First-principles data

Crystal & System & Functional & Remark & Result \\
\hline
reduced-density amorphous InGaZnO$_4$ (ρ = 5.53 g cm⁻³) & Ga atom (bonded to 4 O; 3.33 Å from the defect) at an O vacancy holding one H (charge -1; as H on metal; the missing O was bonded to 1 Ga and 2 Zn; nearest metals Ga at 1.6 Å, Zn at 2.4 Å, Zn at 2.8 Å, Zn at 3.3 Å and Ga at 3.3 Å) & HSE06 on r²SCAN geometries & such values missed their lab check; a learned potential made the glass; metals trap two of the electrons, and in HSE06 such forms are almost never as stable as charge +1 & nuclear quadrupole coupling constant C_Q of ⁷¹Ga -13.6 MHz \\
amorphous InGaZnO_x (In/Ga/Zn molar ratio 1/3/2) & Ga atom (bonded to 4 O; 3.59 Å from the defect) at interstitial H (charge -1; as H on metal; nearest metals In at 1.8 Å, Zn at 2.0 Å, In at 2.8 Å, Ga at 2.9 Å and Zn at 3.2 Å) & LAK on r²SCAN geometries & such values missed their lab check; a learned potential made the glass; usually not the lowest form at this charge & nuclear quadrupole coupling constant C_Q of ⁷¹Ga 9.4 MHz \\
amorphous Ga-Zn oxide (Ga:Zn = 2:1) & Ga atom (neighbours O at 1.86, 1.88, 1.95 and 2.02 Å; H at 1.74 Å; nearest metal Ga at 2.86 Å; 1.63 Å from the defect) at an O vacancy holding two H (charge +2; as one H on metal and a hydroxyl; the missing O was bonded to 3 Ga; nearest metals Ga at 1.6 Å, Ga at 2.0 Å, Ga at 2.7 Å, Ga at 3.4 Å and Ga at 3.4 Å) & HSE06 on r²SCAN geometries & such values missed their lab check; a learned potential made the glass; includes a lasting rearrangement of the glass & nuclear quadrupole coupling constant C_Q of ⁷¹Ga 24.9 MHz; quadrupolar asymmetry parameter η$_Q$ 0.29 \\
amorphous InGaO_x (In/Ga = 1/5) & Ga atom (bonded to 4 O; to 5 O without the defect; 2.18 Å from the defect) at an O vacancy holding one H (charge +1; as H on metal; the missing O was bonded to 3 Ga; nearest metals Ga at 1.8 Å, Ga at 1.8 Å, Ga at 2.2 Å, Ga at 3.5 Å and Ga at 3.9 Å) & r2SCAN meta-GGA & such values missed their lab check; a learned potential made the glass; the sign means little, as η is near 1 & nuclear quadrupole coupling constant C_Q of ⁷¹Ga 10.6 MHz; quadrupolar asymmetry parameter η$_Q$ 0.98 \\
amorphous InGaO_x (In/Ga = 1/1) & Ga atom (bonded to 4 O at 1.83 to 1.89 Å), non-defective cell, melt-quench realization 4 & HSE06 on r²SCAN geometries & such values missed their lab check; a learned potential made the glass & nuclear quadrupole coupling constant C_Q of ⁷¹Ga -20.0 MHz \\
Ga$_2$O$_3$ (amorphous) & Ga atom (bonded to 5 O; 3.05 Å from the defect) at an O vacancy (charge 0; the missing O was bonded to 2 Ga; nearest metals Ga at 1.3 Å, Ga at 1.6 Å, Ga at 3.0 Å, Ga at 3.5 Å and Ga at 3.7 Å) & HSE06 on r²SCAN geometries & such values missed their lab check; a learned potential made the glass; includes a lasting rearrangement of the glass & nuclear quadrupole coupling constant C_Q of ⁷¹Ga 23.0 MHz \\
amorphous InGaZnO_x (In/Ga/Zn molar ratio 1/2/1) & Ga atom (bonded to 4 O at 1.85 to 1.88 Å), non-defective cell, melt-quench realization 2 & r²SCAN with semicore states & such values missed their lab check; a learned potential made the glass & nuclear quadrupole coupling constant C_Q of ⁷¹Ga -6.5 MHz \\
amorphous InGaZnO_x (In/Ga/Zn molar ratio 2/2/1) & Ga atom (bonded to 4 O; 3.54 Å from the defect) at interstitial H (charge -1; as a hydroxyl; nearest metals Zn at 2.5 Å, Ga at 2.5 Å, In at 2.7 Å, Ga at 2.8 Å and Ga at 2.8 Å) & r2SCAN meta-GGA & such values missed their lab check; a learned potential made the glass; metals trap two of the electrons, and in HSE06 such forms are almost never as stable as charge +1 & nuclear quadrupole coupling constant C_Q of ⁷¹Ga 22.6 MHz; quadrupolar asymmetry parameter η$_Q$ 0.63 \\
amorphous In-Ga-Zn oxide (In:Ga:Zn = 1:1:2) & Ga atom (bonded to 4 O at 1.80 to 1.91 Å), defect-free, quenched sample 4 & LAK on r²SCAN geometries & such values missed their lab check; a learned potential made the glass & nuclear quadrupole coupling constant C_Q of ⁷¹Ga 18.6 MHz \\